{"compound": "w-AlN", "system": "substitutional Mo on the Al site (Mo_Al), q = -1, 4 unpaired spins", "method": "DFT-PBEsol", "remark": "rough, as its distortion may be an artifact of one k-point", "distance between Mo and its nearest N neighbour [Å]": 2.06, "distance between Mo and its 2nd closest neighboring N atom [Å]": 2.09, "distance between Mo and its 3rd closest N neighbor [Å]": 2.09, "4th shortest Mo–N interatomic distance [Å]": 2.18}